Calculated properties

## IrCsS₂ in P3̄m1
AM05 results
cell volume per atom: 22.3 Å^3/atom

## barium metatantalate in P3̄1m, ε_biax = +3% in the (112̄0) plane, all other strains zero
HISS results
theoretical minimum direct band gap: 6.720 eV
measured: unstrained BaTa2O6 (tetragonal, P4/mbm): band gap = 3.8 eV

## AgSrO₂ in P4/mmm, [001] axis strained uniaxially by -0.8%
HISS results
softest optical mode frequency at q = 0 (negative if unstable): 110.5 cm⁻¹

## silver aluminate in I4̄2d
MACE-MPA-0 (machine-learned potential) results
formation enthalpy: -2.02 eV per atom

## LaAlSn2 in P-3m1
PET-MAD-S 1.6 (machine-learned potential) results
Voigt–Reuss–Hill shear modulus: 20.03 GPa
Young's modulus (Voigt–Reuss–Hill average): 54.03 GPa
single-crystal elastic constant C11: 92.32 GPa
single-crystal elastic constant C12: 48.31 GPa
single-crystal elastic constant C13: 44.51 GPa
single-crystal elastic constant C33: 79.37 GPa

## Sn₃SiGe₄ in Amm2, (100) plane strained biaxially by -0.5%
PBEsol results
DOS within ~0.2 eV of EF: 0.081 states/eV per atom
strain energy: 0.442 meV atom⁻¹
average in-plane normal stress (+ tensile, − compressive): -0.553 GPa

## YNa₂SbO₄ in P2/m
WC results
electron effective mass: 0.43 m₀

## SnRb₂H₆ in Fm3̄m
PBEsol results
electron effective mass: 0.39 m₀

## Ba₂KO₆At in R3̄
optB86b-vdW results
harmonic average of the effective mass of holes over crystal directions: 2.273 m₀

## La2Rh6BC in Fm-3m
r²SCAN results
remark: without LO-TO splitting
highest phonon wavenumber at q = 0 (without LO–TO splitting): 564 cm⁻¹

## TiTe₄ in P4/mcc
vdW-DF-cx results
formation enthalpy: -0.42 eV per atom

## MgCuO2 in Cmme, +3% uniaxial strain along [010]
SevenNet-0 (machine-learned potential) results
softest optical mode frequency at q = 0 (negative if unstable): 111.0 cm⁻¹

## Sr2AuO2I in R-3m
MACE-MPA-0 (machine-learned potential) results
formation enthalpy: -2.00 eV per atom

## Ga₇P₃As₄ in R3m
PBEsol results
remark: without LO-TO splitting
highest phonon wavenumber at q = 0 (without LO–TO splitting): 369 cm⁻¹

## PdMoTiHf in P4mm
r²SCAN results
DOS within ~0.2 eV of EF: 0.636 states/eV per atom
mean Fermi speed: 3.916 10⁵ m/s

## Al₃Sc₂Ge in R3̄m
MACE-MPA-0 (machine-learned potential) results
bulk modulus: 95 GPa

## B₄P₃Sb in P3m1, [11̄00] axis strained uniaxially by +0.5%
PET-OMat-S (machine-learned potential) results
softest optical mode frequency at q = 0 (negative if unstable): 97.01 cm⁻¹

## Ca₃BaS₄ in P4/mmm
r²SCAN results
remark: without LO-TO splitting
highest phonon wavenumber at q = 0 (without LO–TO splitting): 295 cm⁻¹

## Ti₄S₃Se₃Te₂ in P3m1
rVV10 results
remark: without LO-TO splitting
highest phonon wavenumber at q = 0 (without LO–TO splitting): 338 cm⁻¹

## FrRbAg2Te2 in P-3m1
HISS results
cell volume per atom: 37.0 Å^3/atom

## Al₄P₃As in R3m
PET-OMat-S (machine-learned potential) results
cell volume per atom: 21.5 Å^3/atom

## Sn2Si7C in R3m, +1.5% biaxial strain in the (0001) plane, other dimensions held
PBEsol results
softest optical mode frequency at q = 0 (negative if unstable): 48.84 cm⁻¹

## permingeatite (Cu₃SbSe₄)
MS-PBEl results
formation enthalpy: -0.11 eV per atom
measured: formation enthalpy = -178.6 kJ/mol (298 K, EMF)

## HfCaN₂ in R3̄m
r²SCAN results
remark: without LO-TO splitting
highest phonon wavenumber at q = 0 (without LO–TO splitting): 637 cm⁻¹

## HgMn₃Te₄ in R3m
MACE-MPA-0 (machine-learned potential) results
remark: not the ground state
formation enthalpy: -0.15 eV per atom

## Al₃CuN₂S₂ in P4̄m2
MACE-MPA-0 (machine-learned potential) results
formation enthalpy: -1.00 eV per atom

## PbIrV in F4̄3m
LDA (VWN) results
electron effective mass: 0.38 m₀

## ZnCu₂Cl₄ in I4̄2m
HSE06 results
remark: without LO-TO splitting
highest phonon wavenumber at q = 0 (without LO–TO splitting): 280 cm⁻¹

## CuPdS₂ in Pmna
PET-OMAD-S (machine-learned potential) results
formation enthalpy: -0.30 eV per atom

## Zn₅Se₂Te₃ in I4̄m2
PET-OMAD-S (machine-learned potential) results
single-crystal elastic constant C44: 34.15 GPa
ν_VRH: 0.297
polycrystalline longitudinal elastic wave velocity vl: 3.961 km/s
shear sound speed (polycrystalline): 2.130 km/s
θD from elastic constants: 240.0 K

## SnRb₂TeO₆ in R3
r2SCAN+D3(BJ) results
electron effective mass: 0.45 m₀

## AlSc₂YN₄ in Pm
AM05 results
remark: doubtful: it includes the strain energy of another functional's geometry
formation enthalpy: -1.72 eV per atom